{"formula": "Si(100)-p(2×2) (bare surface, buckled dimers)", "case": "SiCl4 adsorbed, 1.18 nm² cell", "xc": "transition-state theory on optB88-vdW//r²SCAN+rVV10", "remark": "not checked against measurements", "molecular desorption activation energy from the local Arrhenius slope at 250 °C [eV]": 0.43, "common logarithm of k_des in s⁻¹ for the molecularly adsorbed species leaving intact at 150 °C": 10.4, "common logarithm of k_des in s⁻¹ for the molecularly adsorbed species leaving intact at 250 °C": 11.4, "common logarithm of k_des in s⁻¹ for the molecularly adsorbed species leaving intact at 350 °C": 12.1, "common logarithm of k_des in s⁻¹ for the molecularly adsorbed species leaving intact at 450 °C": 12.5}
{"formula": "4H-SiC", "sg": "P6₃mc", "case": "F substitutional on C neighboring a N interstitial defect, 4H polytype, charge +1, spin 1/2, on the hexagonal site of C, about Cs symmetry, nucleus: C with 4 Si at 1.87 to 1.90 Å, 2.53 Å from the atom with the most spin", "xc": "r²SCAN on HSE06 geometries", "remark": "a lower, rearranged state exists", "net unpaired spin inside the atomic Voronoi polyhedron [electrons]": 0.090}
{"formula": "cubic SrTiO₃", "case": "Mg interstitial defect", "xc": "HSE06 + a hydrogenic model with r²SCAN's band mass", "remark": "a lower state may be missing; the host's gap is unsure; this method missed its lab check", "transition level ε(+2/+1) measured from the VBM [eV]": 3.33, "transition level ε(+2/+1) measured down from the CBM [eV]": 0.00, "transition level ε(+1/0) measured from the VBM [eV]": 3.33, "transition level ε(+1/0) measured down from the CBM [eV]": 0.00}
{"formula": "gas-phase reaction La(iPr-fmd)3 → La(iPr-fmd)2 + iPr-fmd", "case": "iPr-fmd: N,N'-diisopropylformamidinato", "xc": "r²SCAN-D4//PBE0-D3(BJ)", "remark": "not checked against measurements", "bond-breaking enthalpy at 298 K [kJ mol⁻¹]": 449.4}
{"formula": "reactant adduct in the vapor-phase protolysis step CuCl + N₂H₄ → Cu(NH₂NH) + HCl", "case": "singlet", "xc": "r²SCAN-D4//ωB97X-D3(BJ)", "remark": "not checked against measurements", "enthalpy relative to the separated reactants at 298 K [kJ mol⁻¹]": -182.2}
{"formula": "Ge(111) with one Cl on each top Ge atom", "case": "etch step (*Ge)GeCl3 + HCl(g) → *GeH + GeCl4(g) (HCl breaking the last Ge-Ge back bond; once the site has reacted with 2 HCl), 1.25 nm² cell", "xc": "r²SCAN+rVV10", "remark": "includes the strain of a crowded layer; its electronic state is in doubt; other bonds change too", "Ge-Cl separation at the saddle point (bond formed in the reaction) [angstrom]": 2.67, "Ge-H separation at the saddle point (bond formed in the reaction) [angstrom]": 1.57, "r(Cl-H) at the TS, bond broken [angstrom]": 2.21, "Ge-Ge distance at the transition state, a bond that the reaction breaks [angstrom]": 2.50, "lower bound on ν‡, the imaginary frequency at the saddle point [1/cm]": 243}
{"formula": "monoclinic HfO2", "sg": "P21/c", "case": "Zr on Hf's site", "xc": "DD-RSH-CAM", "remark": "this charge state isn't settled", "distance between Zr and its nearest neighbor O in the -2 charge state [angstrom]": 2.08, "distance of the Zr atom from the lattice site, charge -2 [angstrom]": 0.19}
{"formula": "TiC", "sg": "Fm3̄m", "case": "Ni substitutional on C", "xc": "r2SCAN", "remark": "not checked against measurements", "dissolution energy of Ni with bulk Ni and diamond as reference states [eV]": 3.71}
{"formula": "amorphous In-Ga-Zn oxide (In:Ga:Zn = 4:2:3)", "case": "O atom (bonded to 4 In; 3.34 Å from the defect) at an O vacancy holding one H (charge +1; as H on metal; the missing O was bonded to 2 In and 2 Zn; nearest metals Zn at 1.8 Å, Zn at 1.9 Å, In at 2.0 Å, In at 2.6 Å and In at 3.7 Å)", "xc": "HSE06 on r²SCAN geometries", "remark": "such values missed their lab check; a learned potential made the glass", "C_Q(¹⁷O) [MHz]": 2.69}
{"formula": "gas-phase dissociation SiCl3(OMe) → SiCl2(OMe) + Cl", "xc": "r²SCAN-D4//ωB97X-D3(BJ)", "remark": "not checked against measurements", "bond cleavage energy at 0 K [eV]": 4.68}
{"formula": "amorphous InGaZnO4 (cooled at 3 K/ps)", "case": "O atom (bonded to 1 In, 1 Ga and 2 Zn; 2.74 Å from the defect) at interstitial H (charge -1; as H on metal; nearest metals Ga at 1.6 Å, In at 2.1 Å, Zn at 2.6 Å, Zn at 3.2 Å and Zn at 3.3 Å)", "xc": "HSE06 on r²SCAN geometries", "remark": "such values missed their lab check; a learned potential made the glass; usually not the lowest form at this charge; includes a lasting rearrangement of the glass", "C_Q(¹⁷O) [MHz]": -2.10}
{"formula": "amorphous Al₂O₃ surface with an OH density of 7.2 nm⁻²", "case": "reaction OH* + Si(nBu)(OH)3 → C4H11O3Si* + H2O (Si(nBu)(OH)3 = butyltrihydroxysilane), 1.11 nm² cell, gas at 10 Pa", "xc": "transition-state theory on r²SCAN+rVV10", "remark": "not checked against measurements; one patch of a glass that a learned potential made; the slab has a lower form; with estimated vibrations", "Arrhenius activation energy for desorption of the gaseous product at 250 °C [eV]": 0.99, "log10(A_des / s⁻¹) for the gaseous product at 250 °C": 16.2, "log10 of the rate coefficient for desorption of the gaseous product in s⁻¹ at 250 °C": 6.7}
{"formula": "InSb", "sg": "F4̄3m", "case": "In-site Zn at the (111) ISF, charge -1", "xc": "r²SCAN (VASP)", "remark": "not checked against measurements; uncertain by about 0.005 eV from the potential step across the fault", "dopant segregation energy at the site closest to the fault plane, taken from the side of the polar fault with the lower dopant energy, negative values meaning segregation is favored [eV]": 0.040, "dopant segregation energy at the most favorable site near the fault, taken from the side of the polar fault with the lower dopant energy, negative values meaning segregation is favored [eV]": 0.017}
{"formula": "Y₂Ni₂Ga", "sg": "Immm", "case": "r2SCAN structure, axes a < b < c", "xc": "HSE06 + Boltzmann transport with a constant mean free path", "remark": "the same calculation in r2SCAN missed its lab check; so anisotropic that a polycrystal's value can lie far from the mean", "Hall carrier concentration n_H at 295 K (from the magnitude of the mean R_H) [×10²² cm⁻³]": 3.80, "carrier Hall mobility normalised to a mean free path of 1 nm at 295 K [cm2/V·s]": 1.05}
{"formula": "PMe3 adsorbed on α-cristobalite SiO2(101) with 4.9 single silanols per nm²", "case": "coverage 0.61 per nm², intact", "xc": "r²SCAN+rVV10", "remark": "this method missed its lab check", "adsorption energy, negative when adsorption is favourable [eV]": -0.69}
{"formula": "gaseous BMeF", "case": "name: fluoro(methyl)boron", "xc": "ωB97X-D3(BJ)", "vibrational zero-point energy [eV]": 1.110, "smallest harmonic wavenumber [1/cm]": 89, "maximum harmonic vibrational wavenumber [1/cm]": 3168}
{"formula": "bare InP(110)", "case": "reaction Al (adatom) + In (top layer) → Al (top layer) + In (adatom) (an adatom's exchange into the top layer), 1.47 nm² cell", "xc": "r²SCAN+rVV10", "remark": "not checked against measurements", "energy change of the reaction [eV]": -0.93, "ΔE to the best-site product found [eV]": -1.03}
{"formula": "a-SiC:H (42 at.% H, Si₄₀C₄₄H₆₀)", "case": "reaction Si-Si + NH3 → Si-NH2 + H-Si of one molecule with one Si-Si bond, at one 2.33 Å bond picked as typical, with the attacked Si bonded to 1 H, 1 C and 2 Si, and the leaving Si to 3 C and 1 Si at angles of 99°, 103° and 114° to the bond, in the product", "xc": "r²SCAN+rVV10", "remark": "the glass is a bond-switching model; other bonds change too", "distance d between the Si at the site of attack and the leaving Si [angstrom]": 3.06, "interatomic distance from the attacked Si center to the N of the reacting molecule [angstrom]": 1.73, "d(N_molecule–H_transferred) [angstrom]": 2.09, "leaving Si–transferred H separation [angstrom]": 1.47}
{"formula": "the reaction CH3CH2CH3* → CH3CH2CH2* + H* on Hf/N-terminated HfN(100)", "xc": "rev-vdW-DF2", "remark": "this method missed its lab check; the program warned about an electronic state", "E_TS − E_IS, with the adsorbed reactant as initial state [eV]": 1.28, "transition-state level on the energy profile, with the gas-phase reactant as zero [eV]": 0.88}
{"formula": "SiCl₂SiCl₃* dissociation to SiCl₃* + SiCl₂* on TaSi₂(101̄2)-Si", "xc": "optB88-vdW//rev-vdW-DF2", "remark": "the same calculation in rev-vdW-DF2 missed its lab check", "E_TS − E_IS, with the adsorbed reactant as initial state [eV]": 0.61}
{"formula": "α-In2Se3-type monolayer of In2Se3 in its polar form", "case": "the polar form is taken with its fourfold metal below and sixfold above, doped by two symmetric gates, carriers at 300 K, atoms held fixed, steps are vacuum above minus below, each extrapolated to the plane midway between the outermost atoms", "xc": "PBEsol with spin-orbit coupling", "remark": "not checked against measurements", "potential step at a p-type carrier density of 10×10¹³ cm⁻² [mV]": -941.9, "potential step at a p-type carrier density of 3×10¹³ cm⁻² [mV]": -1138.4, "potential step at a p-type carrier density of 1×10¹³ cm⁻² [mV]": -1196.2, "ΔV (undoped) [mV]": -1224.7, "potential step at an n-type carrier density of 1×10¹³ cm⁻² [mV]": -1193.6, "potential step at an n-type carrier density of 3×10¹³ cm⁻² [mV]": -1130.4}
{"formula": "bare Cu(111)", "case": "one impact of a neutral 25 eV Ar atom, incident along the normal, aimed at a point 0.1 Å from the highest Cu atom, on a line that passes 0.10 Å from Cu at the top and 1.36 Å from Cu 2.1 Å below the top, slab at 0 K, at the moment of the greatest force on the projectile", "xc": "r2SCAN", "remark": "not checked against measurements; one trajectory, not a mean", "PE vs. resting slab + distant projectile [eV]": 16.06}
{"formula": "cubic Sc₂O₃", "case": "N substitutional on O neighboring a vacancy on the O sublattice, charge +1, atom: O with 4 Sc at 1.97 to 2.21 Å, 4.3 Å from the defect", "xc": "HSE06 ΔSCF on r²SCAN geometries", "remark": "such values missed their lab check", "O 1s core-level shift (CLS) referenced to the ideal bulk crystal [eV]": 0.59}
{"formula": "ionizing collision of an electron with a free FeCl₂ molecule producing FeCl + Cl⁺ + 2e", "xc": "ωB97M-V//ωB97X-D3(BJ)", "remark": "not checked against measurements; a ground state's spin is unsure", "thermodynamic energy threshold E_thr at 0 K [eV]": 17.79}